Task: estimate the PBEsol result for Ga4NPAs2 [Fmm2].
Answer: atomic volume 19 Å^3/atom

Task: estimate the r²SCAN result for a sheet of WS2 (remark: without LO-TO splitting).
Answer: maximum zone-center phonon frequency (no LO-TO splitting) 436 cm^-1

Task: estimate the PET-OMat-S (machine-learned potential) result for ScRh₆C₂S₂ [#6] ((100) in-plane biaxial strain of +1%).
Answer: strain energy Es 1.284 meV atom⁻¹ and ⟨σ∥⟩ (tension positive) 1.489 GPa

Task: estimate the r²SCAN result for intermetallic NiAg₂ [#71] (in the unit cell of NiCu₂).
Answer: mean nearest-neighbour (NN) spacing 2.460 angstrom and average nearest-neighbor distance at the 12-coordinate Ag site 2.504 angstrom

Task: estimate the LAK result for Mn3Sn [P63/mmc] (+1% biaxial strain in the (0001) plane) (remark: doubtful).
Answer: DOS near EF (about ±0.2 eV) 0.682 states/eV per atom and spin polarization around the Fermi energy -24.82 %

Task: estimate the LDA result for Cd2SSe [Cm].
Answer: atomic volume 26 Å^3/atom

Q: What does r²SCAN give for LiBaLaTeO₆ [#216]?
A: The lattice parameter along the a axis is 8.000 angstrom, the volumetric mass density is 6.574 g cm⁻³, the mean nearest-neighbour (NN) spacing is 2.117 angstrom, the minimum first-shell distance around Ba is 2.830 angstrom and the d_max from Ba to its first coordination shell is 2.830 angstrom.

Task: estimate the SevenNet-0 (machine-learned potential) result for KLiNb2O6 [R32] (at 8 GPa).
Answer: atomic volume 12 Å^3/atom

Q: What does LDA give for a 2D sheet of germanium monophosphide (GeP) (+2.25% equibiaxial in-plane strain) (remark: without LO-TO splitting)?
A: The maximum zone-center phonon frequency (no LO-TO splitting) is 367 cm^-1.

Task: estimate the PBE result for Ga₆AlP₂As₅ [#8].
Answer: computed E_gap 0.7 eV

Task: estimate the PBE result for ordered Hf₀.₂₅Zr₀.₇₅Se₂ [#115].
Answer: lowest q = 0 optical phonon frequency ν_opt (minus sign if imaginary) -51.54 cm^-1

Q: What does LDA give for CuBiCl₄ (copper bismuth chloride) [#12] (remark: doubtful)?
A: The hole effective mass (harmonic mean over directions) is 2.022 m0.

Task: estimate the PBE result for TaTiB₂ (tantalum titanium boride) [#166].
Answer: volumetric mass density 8.745 g cm⁻³, mean nearest-neighbour (NN) spacing 2.277 angstrom, lattice parameter along the a axis 3.232 angstrom, cell length c 15.77 angstrom and average nearest-neighbor distance at the 6-coordinate Ti site 2.271 angstrom

Q: What does LDA give for WC-type molybdenum monophosphide (at 2.5 GPa)?
A: The DOS near EF (about ±0.2 eV) is 0.368 states/eV per atom and the mean carrier speed at the Fermi energy is 6.512 10⁵ m/s.

Q: What does PBEsol give for Fe4SnGe7 [Amm2]?
A: The atomic volume is 14 Å^3/atom.

Q: What does AM05 give for WTi2VSi4 [Pmm2] (-2.25% biaxial strain in the (001) plane)?
A: The DOS near EF (about ±0.2 eV) is 0.595 states/eV per atom.